DFT results

| Crystal | Case | Functional | Remark | Result |
|---|---|---|---|---|
| bare Mo(110) | Mo atom (bonded to 4 N, and to 3 Mo of the surface) of intact adsorbed Mo(NMe2)4, coverage 0.89 per nm² | r2SCAN ΔSCF on r2SCAN+rVV10 geometries | not checked against measurements; partly dissociated, with a bond stretched by over 18%; less sure for a transition metal in a compound | core-level Mo 3d5/2 binding-energy shift (relative to Mo bonded to 4 N in gaseous Mo(NMe2)4, after adding the adsorbate-free surface's work function) -0.61 eV; initial-state part of the Mo 3d5/2 shift (relative to Mo bonded to 4 N in gaseous Mo(NMe2)4, after adding the adsorbate-free surface's work function) 2.63 eV; final-state (screening) part of the Mo 3d5/2 shift (relative to Mo bonded to 4 N in gaseous Mo(NMe2)4, after adding the adsorbate-free surface's work function) -3.24 eV |
| bare Co(0001) | Mo atom (bonded to O and 4 Cl, and to 2 Co of the surface) of intact adsorbed MoOCl4, coverage 1.19 per nm² | PBEsol ΔSCF on r2SCAN+rVV10 geometries | not checked against measurements; at best metastable, as a reacted form is lower; about the mean of a spin-split line; less sure for a transition metal in a compound | ΔBE(Mo 3d5/2) vs. Mo bonded to O and 4 Cl in MoOCl4(g) (adsorbate-free surface work function added) -5.82 eV |
| amorphous HfO2 with 6.7 F per nm² | Mo atom (bonded to 6 C) of intact adsorbed Mo(CO)6, coverage 0.84 per nm² | HSE06 ΔSCF on r2SCAN+rVV10 geometries | not checked against measurements; one small patch, and a learned potential made the glass; the surface is metastable, as it has a lower form; less sure for a transition metal in a compound | core-level Mo 3d5/2 binding-energy shift relative to Mo bonded to 6 C in gaseous hexacarbonylmolybdenum -0.02 eV |
| bare wurtzite ZnO(10-10) | Mo atom (bonded to 2 O and 2 Cl, and to O of the surface) of intact adsorbed MoO2Cl2, coverage 0.75 per nm² | r2SCAN ΔSCF on r2SCAN+rVV10 geometries | not checked against measurements; partly dissociated, with a bond stretched by over 18%; at best metastable, as a reacted form is lower; less sure, as electrons probably drifted into a level that the hole pulls down; less sure for a transition metal in a compound | EB(Mo 3d5/2) − EB(Mo 3d5/2, Mo bonded to 2 O and 2 Cl in MoO2Cl2 gas) -2.02 eV; Mo 3d5/2 final-state shift with respect to Mo bonded to 2 O and 2 Cl in the free MoO2Cl2 molecule -1.96 eV |